Computed values

H2O* dissociation to OH* + H* at the (10-15) surface of ruthenium; harmonic transition-state theory on RPBE//rev-vdW-DF2; log10 of the forward rate constant in s⁻¹ at 200 °C 6.8; log10 of the forward rate constant in s⁻¹ at 300 °C 7.7; log10 of the forward rate constant in s⁻¹ at 400 °C 8.4; log₁₀(k_−1/s⁻¹), reverse step, per site with θ = 1 for each reacting adsorbate, T = 300 °C 0.9; log10 of the reaction probability per gas-surface collision at 300 °C -4.1
amorphous InGaZnO4 (cooled at 3 K/ps), O atom (bonded to 2 In, 1 Ga and 1 Zn; 2.60 Å from the defect) at interstitial H (charge +1; as a hydroxyl; nearest metals Zn at 2.3 Å, In at 2.7 Å, In at 2.7 Å, In at 2.8 Å and Zn at 3.0 Å); LAK on r²SCAN geometries (remark: such values missed their lab check; a learned potential made the glass); ¹⁷O quadrupolar coupling constant C_Q -2.68 MHz
wurtzite ZnO with Be on 25% of the cation sites, stress-free, one quasi-random Zn36Be12O48 cell, single domain; DFT-HSE06 (remark: not checked against measurements); piezoelectric coefficient e31 -0.52 C/m²; piezoelectric coefficient e15 -0.36 C/m²; thin-film piezoelectric stress constant e31,f (clamped) -0.81 C/m²
CH2NCH(ads) on IrAl(110) with Al/Ir termination; rev-vdW-DF2; Bader charge on the adsorbate (net) -0.58 e; ΔΦ (after minus before adsorption) at one adsorbate per 1.02 nm² -0.75 eV; highest adsorbate normal-mode frequency (harmonic approximation) 3123 cm⁻¹